Calculated properties

LAK on r²SCAN geometries predicts that Ge (Fd-3m) with Se on 0.781% of the Ge sites (3.4×10²⁰ cm⁻³) (periodic array of neutral dopants, at the undoped r2SCAN lattice, no spin-orbit coupling, conduction band edge taken at L) (remark: not checked against measurements; its carriers are neither clearly free nor bound) has a doping-induced valence band edge shift (aligned at the host cores) of -0.049 eV, a band-unfolding weight of the VBM state of 98 %, a Se character at the top of the valence band of 0.8 %, a minority-minus-majority spin splitting of the valence band maximum (VBM) of 0.000 eV, a doping-induced conduction band edge shift (aligned at the host cores) of -0.035 eV and an unfolded spectral weight of the conduction band minimum of 89 %. CCSD(T)//ωB97X-D3(BJ) gives the gas-phase dissociative electron attachment e⁻ + CuCl(C2Me2) → CuCl⁻ + MeC≡CMe (C2Me2: 2-butyne) (remark: not checked against measurements) a thermochemical reaction threshold ΔE(0 K) of 0.62 eV. harmonic transition-state theory on optB88-vdW//rev-vdW-DF2 predicts that CHNC(CH₃)NC* dissociation into CH₃C(N)NC* and CH* on the Al/Ru-terminated RuAl(110) surface (remark: the same calculation in rev-vdW-DF2 missed its lab check on barriers) has a log10(k1/s⁻¹), forward step, T = 200 °C of 1.8, a log10(k1/s⁻¹), forward step, T = 300 °C of 3.8, a log10(k1/s⁻¹), forward step, T = 400 °C of 5.3 and a log10 of the reverse rate constant in s⁻¹ at 300 °C, per site at unit coverages of 0.6. HSE06 predicts that the lanthanum-hydrogen pair (La_Zr–Hᵢ) in ordered Hf₀.₅Zr₀.₅O₂ (Pc) (polar orthorhombic phase, Hf and Zr in alternate (001) planes, charge +1, spin 1/2, about C1 symmetry, nucleus: Hf with 7 O at 2.01 to 2.28 Å, 4.01 Å from the atom with the most spin) (remark: a lower, rearranged state exists) has a spin-up minus spin-down electron count in the atom's Voronoi cell of 0.007 electrons, a spin-up minus spin-down p occupation in the atom's PAW sphere of 0.002 electrons and a Nd↑ − Nd↓ in the atom's PAW sphere of 0.003 electrons.